First-principles data

Within DFT-PBEsol, V4Nb (R-3m) is found to have a V/N of 13.9 Å³/atom.

Ca₄GaSn (P4/mmm) was studied in PET-MAD-S 1.6 (machine-learned potential), where its V/N equals 34.8 Å³/atom.